First-principles data

SrRu2O6 (space group P-31m), -4.5% (0001) biaxial strain; r2SCAN meta-GGA; lowest Γ-point phonon frequency excluding acoustic modes (imaginary reported as negative): 116.1 cm^-1
Lu2O2Te (space group P-3m1), -1% (10-10) biaxial strain; HSE06 hybrid DFT; lowest Γ-point phonon frequency excluding acoustic modes (imaginary reported as negative): 100.3 cm^-1